First-principles data

amorphous InGaZnO4, O atom (bonded to 1 In, 2 Ga and 1 Zn; 2.70 Å from the defect) at an O vacancy (charge 0; the missing O was bonded to 2 Ga and 1 Zn; nearest metals Ga at 1.3 Å, Zn at 1.9 Å, Ga at 2.5 Å, Ga at 3.1 Å and Zn at 3.4 Å) | HSE06 on r2SCAN geometries (remark: such values missed their lab check; a learned potential made the glass) | oxygen-17 quadrupolar coupling C_Q: 2.89 MHz